r2SCAN predicts that Zr2Fe2Al [#71] has a volume scaling exponent of the magnetic moment of 2.05 and a bulk modulus under hydrostatic loading of 116 GPa.

r2SCAN predicts that Zr2CoNi [P21/m] has a volume scaling exponent of the magnetic moment of 9.13 and a bulk modulus under hydrostatic loading of 128 GPa.

r2SCAN gives V2FeGe [#40] a volume scaling exponent of the magnetic moment of 2.57 and a bulk modulus under hydrostatic loading of 171 GPa.

r2SCAN predicts that HfFeNiAl [#216] has a volume scaling exponent of the magnetic moment of 2.38 and a bulk modulus under hydrostatic loading of 156 GPa.

r2SCAN gives LiTb5Sn3 [#193] (remark: 4f moments left out) a volume scaling exponent of the magnetic moment of 0.48 and a bulk modulus under hydrostatic loading of 61.0 GPa.

r2SCAN gives Ti2Co3Zn [#123] a volume scaling exponent of the magnetic moment of 2.22 and a bulk modulus under hydrostatic loading of 158 GPa.

r2SCAN predicts that Sr3HfRuO7 [#107] has a volume scaling exponent of the magnetic moment of 0.19 and a bulk modulus under hydrostatic loading of 150 GPa.

r2SCAN gives Nb6PtGa [#200] a volume scaling exponent of the magnetic moment of -0.38 and a bulk modulus under hydrostatic loading of 194 GPa.

r2SCAN gives Ti4Mn3Ru [#47] a volume scaling exponent of the magnetic moment of 4.74 and a bulk modulus under hydrostatic loading of 109 GPa.

r2SCAN predicts that TiMnCoRh [#216] has a volume scaling exponent of the magnetic moment of 0.90 and a bulk modulus under hydrostatic loading of 174 GPa.

r2SCAN+rVV10 predicts that Nb2Te3Se [P-6m2] has a volume scaling exponent of the magnetic moment of 1.85 and a bulk modulus under hydrostatic loading of 29.6 GPa.

r2SCAN gives Mn2AsTe [P-6m2] a volume scaling exponent of the magnetic moment of 0.43 and a bulk modulus under hydrostatic loading of 63.9 GPa.

r2SCAN predicts that Ba4InO [I41/a] has a volume scaling exponent of the magnetic moment of 0.51 and a bulk modulus under hydrostatic loading of 16.7 GPa.

r2SCAN gives Lu2Ni3B6 [#65] a volume scaling exponent of the magnetic moment of 12.3 and a bulk modulus under hydrostatic loading of 202 GPa.

r2SCAN gives Fe2NiPt [#123] a volume scaling exponent of the magnetic moment of 0.53 and a bulk modulus under hydrostatic loading of 201 GPa.

r2SCAN predicts that ordered Hf0.5Zr0.5Nb2 [#216] has a volume scaling exponent of the magnetic moment of 7.77 and a bulk modulus under hydrostatic loading of 145 GPa.